Q: What does HSE03 give for HfAu4Ga (space group Cmmm)?
A: The cell volume per atom is 18 Å3/atom.